First-principles data

When the band of the O-H stretch of OH bonded to Hf (the 3rd highest in wavenumber of 3 such; one mode per cell) at the reacting site after the step O-Hf(NEtMe)(OH)2* + H2O → O-Hf(OH)3* + HNEtMe (earlier: Hf(NEtMe)4 binds at O-H and loses NEtMe as HNEtMe, then H2O replaces the grafted group's NEtMe with OH, releasing HNEtMe (twice)) on hydroxylated α-cristobalite SiO2(101) (single silanols, 4.9 OH/nm²) (1.6 nm² cell) is calculated with r2SCAN+rVV10 (remark: the product may have lower forms), the mean length of the stretching bonds is 0.962 Å and the Cartesian force constant between the bond's two atoms (along the bond) is 49.6 eV/Å².